Simulation summary

compound, system, method, remark, harmonic wavenumber [cm-1]
baddeleyite-type HfO2, "substitutional Sn on the Hf site complexed with interstitial N, charge +2, C1 symmetry, local vibrational mode: the 2nd highest of 2, an asymmetric O-N-O stretch", RPBE at r²SCAN's lattice, "its lab check passed, but had no case like this", 894